Calculated properties

CsCNS (Pnma), Ga substituting for C, 1 in 8 by HSE06 hybrid DFT -> calculated electronic gap between occupied and empty levels 2.291 eV, net spin magnetic moment per cell 1 Bohr magnetons, max. atomic spin moment ms 0.578 Bohr magnetons